First-principles data

formula & space group & functional & gap slope with pressure [meV/GPa] & calculated gap slope with log volume [eV] & calculated least direct gap slope with log volume [eV] & hydrostatic bulk modulus [GPa] \\
\hline
AlSbSe3 & Cmc21 & r2SCAN+rVV10 & -77.7 & 2.04 & 2.10 & 26.2 \\